Calculated properties

| Compound | Case | Method | Remark | Quadrupole coupling C_Q of ¹¹⁵In [MHz] | Field-gradient asymmetry η |
|---|---|---|---|---|---|
| a-InGaZnO4 (low density, 4.75 g/cc) | In atom (neighbours O at 2.11, 2.14, 2.32, 2.43 and 2.56 Å; H at 1.79 Å; nearest metal Ga at 3.01 Å; 1.79 Å from the defect) at interstitial H (charge -1; as H on metal; nearest metals In at 1.8 Å, Ga at 2.8 Å, In at 3.1 Å, In at 3.1 Å and Zn at 3.2 Å) | DFT (r2SCAN) | such values missed their lab check, which had only other elements; a learned potential made the glass; usually not the lowest form at this charge | 425 | 0.79 |